Calculated properties

Ba2CrF6 (P21/c) was studied in r2SCAN+U, where its formation energy equals -3.7 eV atom⁻¹.

Within r2SCAN+U+rVV10 shifted to the HSE06 gap, CsFe2I8Li (P-3) is found to have a calculated energy difference ΔE (absorption onset minus band gap) of 0.11 eV, a direct absorption onset at α = 10 μm⁻¹ of 2.47 eV, a 589 nm absorption coefficient due to k-conserving transitions of 0.00 per μm and a theoretical maximum power conversion efficiency of a 0.5 μm thick solar cell from direct absorption of 15.1 %.

Within DFT (r2SCAN), AcB12H12 (P31c) is found to have a formation energy of -0.3 eV atom⁻¹.

GaPt3V12 (Pmmm) was studied in DFT (r2SCAN), where its V 3d orbital occupancy per atom equals 4.0, its DOS-weighted average of E − EF over occupied V 3d states equals -1.76 eV, its Pt 5d orbital occupancy per atom equals 8.7, its DOS-weighted average of E − EF over occupied Pt 5d states equals -4.90 eV, its Ga 4s orbital occupancy per atom equals 1.2 and its DOS-weighted average of E − EF over occupied Ga 4s states equals -7.44 eV.

Within DFT (r2SCAN), H3Li4N3Zn (Imm2) is found to have an effective mass of electrons of 0.39 mₑ.

Within r2SCAN+rVV10, As2La4Si (I-42d) is found to have an electric field gradient Vzz at La of -7.00 ×10²¹ V/m², an EFG asymmetry parameter η at the La site of 0.24, an absolute value of the nuclear quadrupole coupling constant of lanthanum of 34.9 MHz, a maximum lanthanum nuclear quadrupole resonance (NQR) frequency of 7.43 MHz, an electric field gradient Vzz at Si of 1.15 ×10²¹ V/m² and an EFG asymmetry parameter η at the Si site of 0.00.

Within r2SCAN+rVV10, C8H9BrO2 (Pnma) is found to have a V/N of 10 Å3/atom.

Co4La3 (Immm) was studied in DFT (r2SCAN), where its Drude plasma frequency equals 1.00 eV, its rms Fermi velocity ⟨v_F²⟩^(1/2) equals 1.77 ×10⁵ m/s, its ρ0λ product equals 93.3 ×10⁻¹⁶ Ω m², its lowest free-carrier plasma energy equals 0.70 eV, its ωp,max equals 1.26 eV and its ρ × λ (best axis) equals 61.9 ×10⁻¹⁶ Ω m².

Within DFT (r2SCAN), Au3Ba2Zn5 (Ibam) is found to have a V/N of 22 Å3/atom.

Within DFT (r2SCAN), MnNi9V2 (P4/mmm) is found to have a CIELAB lightness L* of 86, a CIELAB a* of 0.00, a CIELAB b* (+ yellow, − blue) of 0.00 and a CIELAB chroma C* of 1.

Within DFT (r2SCAN), Ag3KO2 (Ibam) is found to have an absolute value of the nuclear quadrupole coupling constant of oxygen of 3.66 MHz and a maximum oxygen nuclear quadrupole resonance (NQR) frequency of 1.01 MHz.

Within DFT (r2SCAN), CaGe2LaRu2 (P4mm) is found to have a resistivity × MFP, worst axis of 23.8 ×10⁻¹⁶ Ω m².

Within hybrid DFT (HSE06), C24H34N4NiS4 (P-1) is found to have a calculated Eg of 3.6 eV.

CTi3Zn (C2/m) was studied in DFT (r2SCAN), where its electric field gradient Vzz at Zn equals -2.89 ×10²¹ V/m², its EFG asymmetry parameter η at the Zn site equals 0.55, its absolute value of the nuclear quadrupole coupling constant of zinc equals 8.54 MHz, its maximum zinc nuclear quadrupole resonance (NQR) frequency equals 2.43 MHz, its electric field gradient Vzz at C equals 0.74 ×10²¹ V/m² and its EFG asymmetry parameter η at the C site equals 0.52.

Within r2SCAN shifted to the HSE06 gap+SOC, AgBi2ClSe3 (P21/m) is found to have a static index of refraction (electronic only) of 3.85, an ion-clamped dielectric constant of 14.8, a real part of the complex refractive index at 589 nm of 4.78, a birefringence in the long-wavelength limit of 0.742, a birefringence Δn at 589 nm of 1.054 and a direct absorption onset at α = 1 μm⁻¹ of 1.11 eV.

Al2AuHf2Ni3 (P3m1) was studied in DFT (r2SCAN), where its mean Bader charge on hafnium atoms equals 1.72 e, its mean Bader charge on nickel atoms equals -1.56 e, its mean Bader charge on gold atoms equals -2.05 e and its mean Bader charge on aluminum atoms equals 1.65 e.

AgPd2Zn9 (P4/mmm) was studied in DFT (r2SCAN) (remark: metallic, and in good metals electrons carry most of the heat), where its Pugh's ductility index (B/G) equals 3.84, its longitudinal sound velocity equals 4.27 km s⁻¹, its transverse sound velocity equals 1.88 km s⁻¹, its average speed of sound equals 2.12 km s⁻¹, its Debye temperature TD equals 261 K and its glass limit of κ_lat equals 0.76 W/mK.

GdMoN3 (C2/c) was studied in DFT (r2SCAN), where its average volume of gadolinium atoms by Bader partitioning equals 15.3 Å^3, its average volume of molybdenum atoms by Bader partitioning equals 11.8 Å^3 and its average volume of nitrogen atoms by Bader partitioning equals 16.0 Å^3.

AgCaPd2 (P4/mmm) was studied in DFT (r2SCAN), where its formation energy equals -0.5 eV atom⁻¹.

Within DFT (r2SCAN), τ7-Al3Fe2Si3 is found to have a free-carrier plasma energy without interband screening of 1.96 eV, a minimum Drude plasma frequency over polarization directions of 1.12 eV, a total solar absorptance of an opaque surface of 53 %, a visible light transmittance of a 10 nm film of 21 % and a ⟨ε2^inter⟩ (800–2500 nm) of 15.

Within r2SCAN+U, zinc-blende cobalt monoxide is found to have an effective mass of electrons of 0.39 mₑ.

Within DFT (r2SCAN), Ba10Ge7O3 (P-6m2) is found to have a volume-normalised absorption cross-section of a small spherical particle in water over 400–700 nm of 13 μm²/μm³ and a volume-normalised absorption cross-section of a small spherical particle in water over 700–1350 nm of 8.0 μm²/μm³.

FePt6Rh2 (P42/mnm) was studied in DFT (r2SCAN), where its formation energy equals -0.2 eV atom⁻¹.

Within DFT (r2SCAN), F2O5Pa2Rb2 (I4/mmm) is found to have a Pa–O nearest-neighbor distance of 2.12 Å, a Pa–F nearest-neighbor distance of 2.38 Å and a Rb–F nearest-neighbor distance of 2.84 Å.

Within DFT (r2SCAN), CaLaP2Pd2 (P63/mmc) is found to have a mean Bader charge on calcium atoms of 1.45 e, a mean Bader charge on lanthanum atoms of 1.68 e, a mean Bader charge on palladium atoms of -0.59 e and a mean Bader charge on phosphorus atoms of -0.98 e.

C8H9NS (P21/c) was studied in r2SCAN+rVV10, where its ΔE(VB1–VB2) equals 0.00 eV.

Within DFT (r2SCAN), Ba2Ge3Si4Sr3 (P-62m) (remark: metallic, and in good metals electrons carry most of the heat) is found to have a Pugh's ductility index (B/G) of 1.50, a longitudinal sound velocity of 4.50 km s⁻¹, a transverse sound velocity of 2.67 km s⁻¹, an average speed of sound of 2.96 km s⁻¹, a Debye temperature TD of 293 K and a glass limit of κ_lat of 0.61 W/mK.

Ag4Al3Ca2Mg (P-4m2) was studied in DFT (r2SCAN), where its mean Bader charge on calcium atoms equals 1.42 e, its mean Bader charge on magnesium atoms equals 1.45 e, its mean Bader charge on silver atoms equals -1.69 e and its mean Bader charge on aluminum atoms equals 0.82 e.

Cr8FeMn3O16 (Cm) was studied in r2SCAN+U, where its elastic tensor component C44 equals 60.8 GPa, its elastic tensor component C55 equals 64.7 GPa, its elastic tensor component C66 equals 76.3 GPa, its elastic tensor component C15 equals 17.9 GPa, its elastic tensor component C25 equals -20.4 GPa and its elastic tensor component C35 equals -1.2 GPa.

Within DFT (r2SCAN), Mn4AlGe (Pmc21) is found to have a net magnetization of 0.0 Bohr magnetons per atom.

Ag6MgBr8 (Fm-3m) was studied in r2SCAN+rVV10, where its mean Bader charge on silver atoms equals 0.53 e, its mean Bader charge on magnesium atoms equals 1.71 e and its mean Bader charge on bromine atoms equals -0.61 e.

Within DFT (r2SCAN), Cm2Sn2O7 (Fd-3m) is found to have an electric field gradient Vzz at Sn of 7.00 ×10²¹ V/m² and an EFG asymmetry parameter η at the Sn site of 0.00.